gas-phase DEA channel Ru(CO)₄(PH₃) + e⁻ → Ru(CO)₃(PH₃)⁻ + CO
functional: PBE0-D3(BJ)//ωB97X-D3(BJ)
remark: not checked against measurements
thermodynamic threshold (T = 0 K): 0.02 eV

MoSi2 [I4/mmm], free-standing 1.81 nm thick (110) film, 8 atomic layers, with 5.6 N atoms/nm² adsorbed in an ordered layer on the top face, 300 K, current along [1-1-1], by projection on atomic spheres
functional: r²SCAN
relative contribution of adsorbed nitrogen to the ballistic conductance: 3.5 %
relative contribution of atomic layer 1 from the top (molybdenum and silicon) to the ballistic conductance: 19.0 %
relative contribution of atomic layer 2 from the top (molybdenum and silicon) to the ballistic conductance: 5.7 %
relative contribution of atomic layer 3 from the top (molybdenum and silicon) to the ballistic conductance: 4.7 %
relative contribution of atomic layer 4 from the top (molybdenum and silicon) to the ballistic conductance: 5.1 %
relative contribution of atomic layer 5 from the top (molybdenum and silicon) to the ballistic conductance: 5.8 %